Formula, Symmetry, Case, Theory, Result
TiTaMo4, Cmmm, (001) surface, DFT (r2SCAN), surface energy per unit area 2.9 J/m2
CsSn₉Se₁₂S₆, P3̄m1, -, r2SCAN+rVV10, atomic volume 33 Å3/atom